We ran hybrid DFT (HSE06) on V_Ga-mediated Be_Ga diffusion in monoclinic Ga2O3 (path: the lowest for long-range travel along one line, charge -4) (remark: the pair may not be bound; a rival form or path lies close; not checked against measurements) and found that its lowest principal value of the saddle's elastic dipole less the ground state's orientation average (positive if it expands the crystal) is -2.9 eV, its middle principal value of the saddle's elastic dipole less the ground state's orientation average (positive if it expands the crystal) is 2.3 eV and its highest principal value of the saddle's elastic dipole less the ground state's orientation average (positive if it expands the crystal) is 9.5 eV.
We ran DFT (r2SCAN) on Ge diffusing interstitially in alpha-quartz O2Si (path: the lowest for long-range travel along one line, charge +2) (remark: not checked against measurements) and found that its lowest principal value of the saddle's elastic dipole less the ground state's orientation average (positive if it expands the crystal) is -3.7 eV, its middle principal value of the saddle's elastic dipole less the ground state's orientation average (positive if it expands the crystal) is -0.1 eV and its highest principal value of the saddle's elastic dipole less the ground state's orientation average (positive if it expands the crystal) is 3.1 eV.
When P diffusing interstitially in hexagonal La2O3 (P-3m1, no. 164) (path: the lowest for long-range travel within one plane, charge -1) is calculated with DFT (r2SCAN) (remark: not checked against measurements), the lowest principal value of the saddle's elastic dipole less the ground state's orientation average (positive if it expands the crystal) is -11.3 eV, the middle principal value of the saddle's elastic dipole less the ground state's orientation average (positive if it expands the crystal) is -5.9 eV and the highest principal value of the saddle's elastic dipole less the ground state's orientation average (positive if it expands the crystal) is 11.2 eV.
We ran RPBE on Si migration by the vacancy mechanism in Ag (Fm-3m) (path: the lowest for long-range travel, on Ag's site, paired with a vacancy of Ag) (remark: a rival form or path lies close; the same calculation in PBEsol missed its lab check) and found that its lowest principal value of the saddle's elastic dipole less the ground state's orientation average (positive if it expands the crystal) is 0.0 eV, its middle principal value of the saddle's elastic dipole less the ground state's orientation average (positive if it expands the crystal) is 1.6 eV and its highest principal value of the saddle's elastic dipole less the ground state's orientation average (positive if it expands the crystal) is 2.9 eV.
We ran DFT (r2SCAN) on V_S-mediated O_S diffusion in sphalerite (SZn) (path: the lowest for long-range travel, charge 0) (remark: a rival form or path lies close; not checked against measurements) and found that its lowest principal value of the saddle's elastic dipole less the ground state's orientation average (positive if it expands the crystal) is 14.2 eV, its middle principal value of the saddle's elastic dipole less the ground state's orientation average (positive if it expands the crystal) is 19.4 eV and its highest principal value of the saddle's elastic dipole less the ground state's orientation average (positive if it expands the crystal) is 25.7 eV.
We ran DFT (r2SCAN) on V_Mo-mediated Ti_Mo diffusion in body-centered cubic Mo (path: the lowest for long-range travel) (remark: a rival form or path lies close; the same calculation in PBEsol missed its lab check) and found that its lowest principal value of the saddle's elastic dipole less the ground state's orientation average (positive if it expands the crystal) is -4.0 eV, its middle principal value of the saddle's elastic dipole less the ground state's orientation average (positive if it expands the crystal) is 3.3 eV and its highest principal value of the saddle's elastic dipole less the ground state's orientation average (positive if it expands the crystal) is 3.4 eV.
We ran DFT (r2SCAN) on N migration by the vacancy mechanism in α-Al2O3 (R-3c) (path: the lowest for long-range travel, on O's site, paired with a vacancy of O, charge +1) (remark: a rival form or path lies close; not checked against measurements) and found that its lowest principal value of the saddle's elastic dipole less the ground state's orientation average (positive if it expands the crystal) is 0.9 eV, its middle principal value of the saddle's elastic dipole less the ground state's orientation average (positive if it expands the crystal) is 11.4 eV and its highest principal value of the saddle's elastic dipole less the ground state's orientation average (positive if it expands the crystal) is 17.5 eV.
When Ti diffusing interstitially in zinc-blende BN (path: the lowest for long-range travel, charge +2) is calculated with DFT-PBEsol (remark: a rival form or path lies close; not checked against measurements), the lowest principal value of the saddle's elastic dipole less the ground state's orientation average (positive if it expands the crystal) is -14.1 eV, the middle principal value of the saddle's elastic dipole less the ground state's orientation average (positive if it expands the crystal) is 3.5 eV and the highest principal value of the saddle's elastic dipole less the ground state's orientation average (positive if it expands the crystal) is 12.8 eV.
We ran RPBE on V_Cu-mediated Ga_Cu diffusion in fcc Cu (path: the lowest for long-range travel) (remark: a rival form or path lies close; the same calculation in PBEsol missed its lab check) and found that its lowest principal value of the saddle's elastic dipole less the ground state's orientation average (positive if it expands the crystal) is -0.8 eV, its middle principal value of the saddle's elastic dipole less the ground state's orientation average (positive if it expands the crystal) is 0.1 eV and its highest principal value of the saddle's elastic dipole less the ground state's orientation average (positive if it expands the crystal) is 5.0 eV.
When Mo diffusing interstitially in 4H-CSi (P6_3mc, no. 186) (path: the lowest for long-range travel within one plane, charge +1) is calculated with DFT-PBEsol (remark: a rival form or path lies close; the supercell may bias an open shell's anisotropy; not checked against measurements), the lowest principal value of the saddle's elastic dipole less the ground state's orientation average (positive if it expands the crystal) is -4.7 eV, the middle principal value of the saddle's elastic dipole less the ground state's orientation average (positive if it expands the crystal) is 6.2 eV and the highest principal value of the saddle's elastic dipole less the ground state's orientation average (positive if it expands the crystal) is 17.2 eV.
When K migration by the interstitial mechanism in wurtzite GaN (P63mc) (path: the lowest for long-range travel within one plane, charge +1) is calculated with DFT (r2SCAN) (remark: not checked against measurements), the lowest principal value of the saddle's elastic dipole less the ground state's orientation average (positive if it expands the crystal) is -8.0 eV, the middle principal value of the saddle's elastic dipole less the ground state's orientation average (positive if it expands the crystal) is 3.2 eV and the highest principal value of the saddle's elastic dipole less the ground state's orientation average (positive if it expands the crystal) is 4.6 eV.
When B diffusing interstitially in anatase O2Ti (I4_1/amd, no. 141) (path: the lowest for long-range travel, charge +3) is calculated with DFT-PBEsol (remark: not checked against measurements), the lowest principal value of the saddle's elastic dipole less the ground state's orientation average (positive if it expands the crystal) is 1.3 eV, the middle principal value of the saddle's elastic dipole less the ground state's orientation average (positive if it expands the crystal) is 3.9 eV and the highest principal value of the saddle's elastic dipole less the ground state's orientation average (positive if it expands the crystal) is 4.9 eV.